DFT results

| Formula | System | Functional | Remark | Result |
|---|---|---|---|---|
| reaction Co(tmeda)* → Co(CH3N(CH3)CH2CHN(CH3)CH3)* + H* on Si-terminated CoSi2(111) | tmeda: tetramethylethylenediamine | optB88-vdW//rev-vdW-DF2 | this method puts whole depositions too far uphill | energy of reaction with all species adsorbed separately 0.00 eV |
| a-Ta2O5 slab with 4.7 surface OH per nm² | reaction O-H* + Ru(tmm)(CO)3 → O-Ru(CO)3(tmm·H)* (Ru(tmm)(CO)3 = tricarbonyl(trimethylenemethane)ruthenium) at a full inhibitor layer of acetylacetone (enol) (bound by Hacac + OH* → C5H7O2* + H2O; 3.1 per nm²), less one molecule per cell,, in-plane cell area 1.27 nm² | r2SCAN+rVV10 | one patch of a glass that a learned potential made; the slab has a lower form | reacting H-C distance at the transition state 1.26 Å; reacting Ru-O distance at the transition state 3.20 Å; reacting O-H distance at the transition state 1.49 Å; reacting Ru-C distance at the transition state 2.46 Å |
| monoclinic (P21/c) ZrO2 with La on 3.12% of cation sites and F on 1.56% of anion sites | fully relaxed Zr31LaO63F supercell, one special quasi-random structure | DFT (r2SCAN) | - | mean strain-clamped static permittivity, electronic plus ionic 20.4; ε_min^S (static, smallest principal value) 17.1; intermediate principal component of the static permittivity tensor (clamped) 21.1; highest principal static relative permittivity at constant strain 23.1 |
| amorphous In-Ga-Zn oxide (In:Ga:Zn = 3:1:2) | In atom (bonded to 5 O; 2.42 Å from the defect) at an O vacancy (charge +2; the missing O was bonded to 3 In and 1 Zn; nearest metals In at 2.4 Å, In at 2.4 Å, In at 2.4 Å, Zn at 2.9 Å and In at 3.2 Å) | DFT (r2SCAN) | such values missed their lab check, which had only other elements; a learned potential made the glass | C_Q (e²qQ/h) of ¹¹⁵In 253 MHz; EFG asymmetry parameter η 0.68 |
| polar orthorhombic (Pca21) HfO2 with Sc on 3.12% of the cation sites and Ta on 3.12% of the cation sites | stress-free boundary conditions, one quasirandom Hf30ScTaO64 simulation cell, whole-cell polarization switching that swaps polar and spacer layers | DFT-PBEsol | not checked against measurements | polarisation switching barrier 83.7 meV per formula unit; total energy change on polarization reversal with the dopant configuration frozen -0.1 meV per formula unit; switched charge density along c divided by two (Ps) 54.4 μC cm⁻² |
| gaseous MoBr4 | name: molybdenum tetrabromide | ωB97X-D3(BJ) | - | center–ligand internuclear distance R(Mo–Br) 2.359 Å; Br-Mo-Br bond angle (min.) 109 degrees; largest Br–Mo–Br bond angle 110 degrees |
| zinc-blende boron nitride | point defect V_B, most favourable atomic arrangement for each defect charge | hybrid DFT (HSE06) | not checked against measurements | defect level E(0/-1) − Ev, hydrostatic strain with ΔV/V₀ = -1.5% 2.284 eV; defect level E(0/-1) − Ev, hydrostatic strain with ΔV/V₀ = +1.5% 2.259 eV; Ev-referenced 0/-1 charge-state transition energy at -2% biaxial strain in the (001) plane, most favourable orientation 2.095 eV; Ev-referenced 0/-1 charge-state transition energy at +2% biaxial strain in the (001) plane, most favourable orientation 1.999 eV; CTL (0/-1) from the valence band edge at -1% strain, [110] uniaxial loading, most favourable orientation 2.201 eV; CTL (0/-1) from the valence band edge at +1% strain, [110] uniaxial loading, most favourable orientation 2.162 eV |
| La-doped HfO2/SiO2/Si(001) | O atom (bonded to 2 Si at 1.64 to 1.70 Å with an angle of 128°; 3.2 Å from the defect's centre; 1.4 Å into the amorphous SiO2 from the Si/SiO2 interface at the channel's upper face) at a Si dangling bond (backed by three Si) (charge -1; 0.4 Å into the Si from the Si/SiO2 interface at the channel's upper face) in a stack | HSE06 ΔSCF | atoms' shifts narrowly missed their lab check; one small model of the interface | EB(O 1s, with defect) − EB(O 1s, same atom without defect) -0.49 eV |